Calculated properties

DFT-HSE06 gives the (110) surface of ordered In0.875Al0.125Sb (space group F-43m, no. 216) (In4Sb4-terminated, with In3AlSb4 beneath, from the bulk band edges) an electron affinity (EA) of 4.27 eV.
DFT-r2SCAN gives the (110) surface of Ag3 N5 O6 (space group Cmc21, no. 36) (Ag-terminated, with O beneath, from the bulk band edges) an electron affinity (EA) of 3.39 eV.